Calculated properties

gaseous SeH(NEt2) (name: (diethylamido)hydridoselenium) was studied in binary-encounter-Bethe (BEB) theory on G0W0 levels//ωB97X-D3(BJ) (remark: not checked against measurements), where its total ionisation cross section σ_ion for 70 eV electrons equals 19.2 Å², its total ionisation cross section σ_ion for 100 eV electrons equals 18.4 Å², its total ionisation cross section σ_ion for 200 eV electrons equals 14.2 Å², its total ionisation cross section σ_ion for 500 eV electrons equals 8.20 Å² and its total ionisation cross section σ_ion for 1000 eV electrons equals 4.93 Å².